{"formula": "cesium hexabromobismuthate(III) (Cs3BiBr6)", "sg": "P2_1/c", "xc": "r²SCAN+rVV10", "lowest optical vibration [cm⁻¹]": 13, "top vibration frequency [cm⁻¹]": 166}
{"formula": "gallium oxide (Ga2O3)", "sg": "R3m", "xc": "r²SCAN+rVV10", "lowest optical vibration [cm⁻¹]": 131, "highest vibration at Γ, with the longitudinal shift [cm⁻¹]": 810, "total width of the hyperbolic ranges [cm⁻¹]": 442}
{"formula": "NaTaN2", "sg": "R-3m", "xc": "r²SCAN+rVV10", "lowest optical vibration [cm⁻¹]": -19, "highest vibration at Γ, with the longitudinal shift [cm⁻¹]": 683}
{"formula": "Sc2Hf5Ir3", "sg": "P4/mbm", "xc": "DFT (r2SCAN)", "lowest optical vibration [cm⁻¹]": 34, "highest vibration at Γ, without the longitudinal shift [cm⁻¹]": 194, "frequency of Sc in step with its own copies [cm⁻¹]": 154}